lacunar spinel V₄GaS₈(001) (F4̄3m, #216), 4.8 Å film; PBEsol; largest spin moment on one atom: 0.703 μB; density of states within about 0.2 eV of the Fermi level: 0.282 states/eV per atom; spin polarisation near the Fermi level: -11.21 %
Al2B4SbPAs4 (Cm); PBEsol; density: 4.566 g/cm³; mean distance to the nearest neighbour: 2.115 Å; lattice constant a: 6.287 Å; lattice constant b: 10.85 Å; lattice constant c: 6.283 Å; β of the conventional cell: 111.1 °
trigonal W₃CrCN₃ (P3m1, #156), neutral hydrogen at an interstitial site, 32-atom cell, from the pure elements; HSE06 (remark: doubtful: it includes the strain energy of another functional's geometry); formation energy: 1.11 eV
tetragonal Nb₃Au(110) (P4/mmm, #123), 4.8 Å film; PBEsol (remark: doubtful); density of states within about 0.2 eV of the Fermi level: 1.149 states/eV per atom
rhombohedral Pd₃Ni₃In₁₄ (R3m, #160), cobalt at the nickel position, 1 in 6; HSE06; substitution energy: 1.35 eV
orthorhombic Ta₅Cr (Cmmm, #65); PBEsol; lowest optical phonon at the zone centre (negative if imaginary): 90.78 cm⁻¹
K2TlBr3 (Immm), (001) surface, 7.0 Å film; WC (remark: doubtful: it includes the strain energy of another functional's geometry); surface energy: 0.22 J/m2
Ba2SrCa (F-43m), (110) surface, 16.6 Å film; LDA (remark: doubtful: it includes the strain energy of another functional's geometry); surface energy: 0.38 J/m2